DFT results

ordered Ge$_{0.5}$Si$_{0.5}$C (R3m), +0.8% biaxial strain in the (0001) plane
functional: GFN1-xTB (tight binding)
hole conductivity effective mass (directional harmonic mean): 0.463 mₑ
E$_{strained}$ − E$_{unstrained}$: 1.949 meV atom⁻¹
⟨σ$_∥$⟩ (tension positive): 3.165 GPa

B$_2$NP (I$\bar{4}$2d)
functional: GFN1-xTB (tight binding)
hole conductivity effective mass (directional harmonic mean): 1.393 mₑ
shear modulus (VRH average): 205.2 GPa
E$_{Hill}$: 480.4 GPa
C11: 462.4 GPa
C12: 133.1 GPa

YGaN$_2$ (yttrium gallium nitride) (P3m1)
functional: GLLB-SC
remark: doubtful
hole conductivity effective mass (directional harmonic mean): 1.667 mₑ

ordered AlP$_{0.5}$Sb$_{0.5}$ (P$\bar{4}$m2), -0.75% uniaxial strain along [001]
functional: LAK
hole conductivity effective mass (directional harmonic mean): 0.268 mₑ
E$_{strained}$ − E$_{unstrained}$: 0.421 meV atom⁻¹
applied uniaxial stress (σ > 0 for tension): -0.616 GPa

ordered In$_{0.5}$Al$_{0.5}$P (P3m1)
functional: mBJ
hole conductivity effective mass (directional harmonic mean): 0.388 mₑ

CuAu-ordered GaP$_{0.5}$As$_{0.5}$
functional: PBEsol
hole conductivity effective mass (directional harmonic mean): 0.143 mₑ
shear modulus (VRH average): 47.97 GPa
E$_{Hill}$: 119.1 GPa
C11: 149.4 GPa
C12: 26.53 GPa

NaMgAs (sodium magnesium arsenide) (P4/nmm), -1% biaxial strain in the (001) plane
functional: TASK
hole conductivity effective mass (directional harmonic mean): 0.506 mₑ

wurtzite BN
functional: LDA
hole conductivity effective mass (directional harmonic mean): 0.700 mₑ

Mg$_3$PbSe$_4$ (magnesium lead selenide) (P$\bar{4}$3m), on the lattice of Mg3HgSe4
functional: mBJ
hole conductivity effective mass (directional harmonic mean): 0.875 mₑ

ordered In$_{0.25}$Ga$_{0.75}$P (P$\bar{4}$m2)
functional: PBEsol
hole conductivity effective mass (directional harmonic mean): 0.191 mₑ

GaAl$_2$P$_2$As (P3m1), +3% biaxial strain in the (0001) plane, other dimensions held
functional: GLLB-SC
hole conductivity effective mass (directional harmonic mean): 0.317 mₑ

zincblende CdS
functional: LDA
hole conductivity effective mass (directional harmonic mean): 0.278 mₑ
experiment: CdS (P63mc): hole mass 0.8 m_e (300 K)

c-BP, +3.38% shear strain between [110] and [001]
functional: GFN1-xTB (tight binding)
hole conductivity effective mass (directional harmonic mean): 0.259 mₑ
E$_{strained}$ − E$_{unstrained}$: 6.771 meV atom⁻¹
shear component of the stress tensor: 5.364 GPa

Ca$_3$Sb$_2$ (calcium antimonide) (P$\bar{3}$m1)
functional: PBEsol
hole conductivity effective mass (directional harmonic mean): 0.263 mₑ
shear modulus (VRH average): 16.59 GPa
E$_{Hill}$: 43.15 GPa
C11: 65.61 GPa
C12: 30.04 GPa

YScGaN$_3$ (yttrium scandium gallium nitride) (P3m1), on the lattice of YScInN3
functional: LDA
hole conductivity effective mass (directional harmonic mean): 0.589 mₑ

ordered Mg$_{0.5}$Zn$_{0.5}$O (P$\bar{6}$m2), -3% biaxial strain in the (0001) plane, other dimensions held
functional: optB88-vdW
hole conductivity effective mass (directional harmonic mean): 1.004 mₑ
E$_{strained}$ − E$_{unstrained}$: 24.16 meV atom⁻¹
⟨σ$_∥$⟩ (tension positive): -11.88 GPa